Computed values

| Formula | Symmetry | Case | Theory | Remark | Result |
|---|---|---|---|---|---|
| Al3Pd5 | Pbam, orthorhombic | after r2SCAN structural relaxation, unit cell with c < a < b | LAK | - | product ρλ of resistivity and mean free path (constant mean free path, along a) 20.4 ×10⁻¹⁶ Ω m²; product ρλ of resistivity and mean free path (constant mean free path, along b) 18.0 ×10⁻¹⁶ Ω m²; product ρλ of resistivity and mean free path (constant mean free path, along c) 14.9 ×10⁻¹⁶ Ω m²; product ρλ of resistivity and mean free path (constant mean free path, from the conductivity's mean over directions) 17.4 ×10⁻¹⁶ Ω m² |
| polar Pca2₁ phase of HfO2 with 3.12 cat.% Mg and compensating vacancies on 1.56% of O sites | - | (111)-oriented film at +3% biaxial strain, single Hf31MgO63 special quasirandom structure | DFT-LDA | not checked against measurements | lattice constant a 5.236 Å; lattice constant b 5.042 Å; lattice constant c 5.048 Å |
| RuTi | Pm-3m, cubic | substitutional molybdenum impurity at the titanium site (Mo_Ti), Δμ_i ≤ 0 and vacancy E_f ≥ 0 as the only bounds on the rich limits, no limits from other compounds | optB86b-vdW on r²SCAN geometries | not checked against measurements | solution energy (Ru-rich, Mo from bulk Mo) 0.46 eV; solution energy (Ti-rich, Mo from bulk Mo) 1.99 eV |
| O adsorbed on clean Cu(111), coverage 1.5 nm⁻² | - | cell area 0.66 nm² | r²SCAN+rVV10 | - | mean Bader charge before the modification (surface Cu bonded to 1 O of the added atoms) -0.03 e; mean Bader charge after the modification (surface Cu bonded to 1 O of the added atoms) 0.26 e; mean length of the intact back bonds to Cu before the modification (surface Cu bonded to 1 O of the added atoms) 2.513 Å; mean length of the intact back bonds to Cu after the modification (surface Cu bonded to 1 O of the added atoms) 2.557 Å |
| aqueous-phase F⁻ attack that cleaves the Si–N bond of the SiN_x model cluster Si(OH)3-NH2 | - | plus 2 explicit H2O, etchant conc. 1 M, proceeding associatively | ωB97M-V/SMD//B3LYP-D4 | this method missed its lab check; ωB97M-V's Si-N barriers are far below those from measured etch rates | Gibbs energy barrier at 25 °C (largest rise from the reactants or any minimum reached first) 33.9 kJ/mol; log10 of the Eyring rate per bond in s⁻¹ (25 °C, 1 mol/L of etchant) 6.9; log10 of the second-order Eyring rate constant per bond in L mol⁻¹ s⁻¹ (25 °C, dilute limit) 6.9 |
| CH adsorbed on the Si-terminated CoSi2(111) surface precovered with 16.1 Si atoms/nm² | - | A = 1.12 nm² | rev-vdW-DF2 | this method missed its lab check on clean surfaces | formation energy (against CH4(g) and H2(g)) 2.38 eV; change in adsorption energy from the clean surface (positive if weaker) 0.49 eV |
| isolated neutral Mg–Zn atom pair | - | CM-frame energies, classical scattering off the repulsive wall of the lowest electronic state found | scalar-relativistic Hartree-Fock | not checked against measurements | momentum-transfer cross section (at 100 eV) 2.90 Å²; momentum-transfer cross section (at 300 eV) 1.71 Å²; momentum-transfer cross section (at 1000 eV) 0.822 Å²; momentum-transfer cross section (at 3000 eV) 0.377 Å² |
| interstitially incorporated Sb in amorphous Ti42C17N41 | - | relaxed from the largest voids, site-averaged | r2SCAN meta-GGA | a learned potential made the glass | Bader charge of Sb (at the easiest hop's saddle) 0.37 e; Bader volume of Sb (at the easiest hop's saddle) 25.1 Å³; magnetic moment of Sb (at the easiest hop's saddle) 0.0 μB; distance from Sb to its nearest atom (at the easiest hop's saddle) 2.14 Å |